Calculated properties

Crystal; Symmetry; System; Method; E_vac − E_CBM [eV]
Sr2Cu2HfSe5; C2/m; (010) surface, 4.0 Å film; HSE; 2.88
trigonal Hf2SnS6 (hafnium tin sulfide); P-31m; two-dimensional (2D) nanosheet, 1 layer; TM; 5.67
Mg2Pb2SnS5; R3m; (11-20) surface, 3.9 Å film; HISS; 2.50
trigonal HfPt2O6 (hafnium platinum oxide); P-31m; (10-11) surface plane, 12.5 Å film; vdW-DF3-opt2; 6.03